{"formula": "triclinic Sc₃Si₅", "sg": "P1", "case": "neutral Sc vacancy defect (10-fold site), silicon-rich, 32 atoms/cell", "xc": "AM05", "remark": "doubtful: it includes the strain energy of another functional's geometry", "formation energy E_f [eV]": 2.05}
{"formula": "ZrTi4Fe5", "sg": "P4/mmm", "case": "(110) surface, 6.3 Å film", "xc": "GGA-PBEsol", "surface energy per unit area [J/m2]": 2.64}
{"formula": "orthorhombic SrZrSe₃ (strontium zirconium selenide)", "sg": "Pnma", "xc": "GGA-PBEsol", "formation energy [eV atom⁻¹]": -1.63}
{"formula": "PdAuBi4", "sg": "P21/c", "case": "(010) surface, 13.6 Å film", "xc": "HSE", "computed band gap [eV]": 0.00}
{"formula": "cubic Rb₃CrH₆", "sg": "Fm3̄m", "xc": "GGA-PBEsol", "lowest optical-branch frequency at the BZ center (negative for an imaginary mode) [cm⁻¹]": 70.07}
{"formula": "tetragonal CdZnSn₂As₄", "sg": "I4̄", "case": "neutral antisite Sn on the As sublattice, calculated in a cell of 40 atoms", "xc": "GGA-PBEsol", "remark": "doubtful", "total magnetization of the cell [μB]": 0.191, "maximum spin magnetic moment on a single atom [μB]": 0.027}
{"formula": "BiSb₃SeTe₅", "case": "neutral Te vacancy defect (site 2 of 5) in a sheet, calculated in a cell of 20 atoms", "xc": "LDA", "remark": "doubtful", "electron affinity [eV]": 4.52}
{"formula": "rhombohedral ordered In₀.₅Ga₀.₅P", "sg": "R3̄m", "xc": "r2SCAN-L", "computed ε(lowest unoccupied) − ε(highest occupied) [eV]": 0.080}
{"formula": "orthorhombic MnFeGe", "sg": "Pnma", "xc": "r²SCAN", "net magnetic moment μ [Bohr magnetons per atom]": 1.73}
{"formula": "monoclinic Ni₄Au", "sg": "C2/m", "xc": "HSE", "remark": "doubtful: the cell isn't fully relaxed", "computed band gap [eV]": 0.00}
{"formula": "monoclinic Pt₄CuSn", "sg": "C2/m", "case": "(100) facet, t_film = 8.8 Å", "xc": "r²SCAN", "average nearest-neighbor distance ⟨dNN⟩ [angstrom]": 2.649, "film thickness (nucleus to nucleus) [angstrom]": 7.069, "minimum distance between any two atoms [angstrom]": 2.628}
{"formula": "tetragonal W₈Cr", "sg": "I4/mmm", "case": "(100) facet, t_film = 9.4 Å", "xc": "GGA-PBEsol", "surface energy per unit area [J/m2]": 4.15}